crystal  space group  system  theory  remark  calculated band gap [eV]  expt.
HfGeO4  Cmmm  -3.6% biaxial strain in the (100) plane  r2SCANh  -  3.3  -
Ti2AuAl  I4/mmm  -  PBEsol  -  0.0  -
NiCo3Al4  P4/mmm  -  PBEsol  -  0.0  -
CoPSe  P21/c  +1.2% biaxial strain in the (100) plane  HSE06  -  0.9  -
S  P3221  +1.5% biaxial strain in the (11-20) plane  HSE06+D3  -  3.3  unstrained S (orthorhombic, Fddd): band gap 2.6 eV
Ir2RhSe8  P-1  -  rSCAN  -  0.0  -
Pt2FePd  Imm2  -  HSE06  -  0.0  -
CaAg2SnTe4  I-42m  -  evGW0@r2SCAN  -  1.6  -
CaTa2O6  C2/m  -  r2SCAN  -  4.7  CaTa2O6 (phase not stated): band gap 4.0 eV
C10H12N2  Cc  at 1 GPa  rVV10  doubtful: the cell isn't fully relaxed  2.5  -
TlCu3Se2  C2/m  +3% biaxial strain in the (001) plane, other dimensions held  vdW-DF-cx  -  0.3  -
Y4CuO7  C2/m  -  r2SCAN+rVV10  -  0.0  -
La2Si2O7  C2/m  -  DD-PBE0  -  7.4  -
KMgBiI6  P312  -  r2SCAN+rVV10  -  3.1  -
SeS  P1  +3% biaxial strain in the (001) plane  r2SCAN+D3(BJ)  doubtful: it relaxed to a cell whose proportions differ from the given one's by over 8%  1.8  -
ZrPt3Ge4  Pm  on the lattice of ZrNi3Ge4  optPBE-vdW  -  0.0  -